Simulation summary

We ran r2SCAN+D3(BJ) on Sc(Ta) in double perovskite strontium aluminum tantalate (1/4 substitution) (remark: doubtful) and found that its total spin magnetic moment of the cell is 2 μ_B.
We ran HSE on the Au5In2(1 1 0) surface in C2/c (9.6 Å thick film) and found that its theoretical electronic band gap is 0.00 eV.